Computed values

| formula | space group | case | method | remark | result |
|---|---|---|---|---|---|
| HfO2 | Pca21 | F on O's site next to a vacancy of O, in its lowest form at each charge | DD-r2SCAN | the supercell may bias an open shell's anisotropy; not checked against measurements | lowest eigenvalue of the elastic dipole tensor in charge state 0 (positive for lattice expansion) -5.4 eV; intermediate principal elastic dipole component, charge 0 (sign convention: positive = expansive) -1.1 eV; maximum eigenvalue of the elastic dipole tensor Pij for q = 0 (positive = expansive) 3.2 eV |
| 4H-silicon carbide | - | Al_i, at the global minimum of its migration energy profile | DFT-PBEsol | not checked against measurements | lowest principal value of the defect elastic dipole, q = +3, Fermi energy at the valence-band maximum (expansion positive) 6.9 eV; intermediate principal component of the defect elastic dipole in charge state +3, Fermi energy at the valence-band maximum, positive for a defect that expands the host 21.1 eV; maximum principal elastic dipole, charge +3, EF − E_VBM = 0 (positive for expansion) 21.1 eV |
| hexagonal gallium(III) nitride | - | B_Ga-B_Ga pair, minimum-energy configuration at every charge state | DFT (r2SCAN) | the pair may not be bound; not checked against measurements | lowest eigenvalue of the elastic dipole tensor in charge state 0 (positive for lattice expansion) -32.4 eV; intermediate principal elastic dipole component, charge 0 (sign convention: positive = expansive) -31.8 eV; maximum eigenvalue of the elastic dipole tensor Pij for q = 0 (positive = expansive) -30.5 eV |
| wurtzite aluminum nitride | P63mc | La_Al-V_Al pair, at the global minimum of its migration energy profile | hybrid DFT (HSE06) | not checked against measurements | lowest principal value of the defect elastic dipole, q = -3, Fermi energy at the valence-band maximum (expansion positive) 0.0 eV; intermediate principal component of the defect elastic dipole in charge state -3, Fermi energy at the valence-band maximum, positive for a defect that expands the host 40.4 eV; maximum principal elastic dipole, charge -3, EF − E_VBM = 0 (positive for expansion) 44.0 eV |
| monoclinic InGaZnO4 (IGZO) | P2/m | Sn_Ga-F_i pair, cation-ordered phase, lowest-total-energy configuration at each defect charge | hybrid DFT (HSE06) | the supercell may bias an open shell's anisotropy; not checked against measurements | lowest principal value of the defect elastic dipole, q = +1, Fermi energy at the valence-band maximum (expansion positive) 18.9 eV; intermediate principal component of the defect elastic dipole in charge state +1, Fermi energy at the valence-band maximum, positive for a defect that expands the host 20.2 eV; maximum principal elastic dipole, charge +1, EF − E_VBM = 0 (positive for expansion) 23.4 eV |
| theta-aluminum oxide | - | V_Al, minimum-energy configuration at every charge state | DFT (r2SCAN) | the supercell may bias an open shell's anisotropy; not checked against measurements | lowest principal value of the defect elastic dipole, q = -1, Fermi energy at the valence-band maximum (expansion positive) -13.1 eV; intermediate principal component of the defect elastic dipole in charge state -1, Fermi energy at the valence-band maximum, positive for a defect that expands the host -4.5 eV; maximum principal elastic dipole, charge -1, EF − E_VBM = 0 (positive for expansion) 7.0 eV |
| beta-gallium(III) oxide | C2/m | Cl_O-N_O pair, minimum-energy configuration at every charge state | DD-r2SCAN | not checked against measurements | lowest eigenvalue of the elastic dipole tensor in charge state 0 (positive for lattice expansion) 14.2 eV; intermediate principal elastic dipole component, charge 0 (sign convention: positive = expansive) 14.3 eV; maximum eigenvalue of the elastic dipole tensor Pij for q = 0 (positive = expansive) 18.0 eV |
| diamond cubic silicon | - | N_Si-Sn_Si pair, minimum-energy configuration at every charge state | DFT (r2SCAN) | - | lowest eigenvalue of the elastic dipole tensor in charge state 0 (positive for lattice expansion) -10.7 eV; intermediate principal elastic dipole component, charge 0 (sign convention: positive = expansive) -10.7 eV; maximum eigenvalue of the elastic dipole tensor Pij for q = 0 (positive = expansive) 0.4 eV |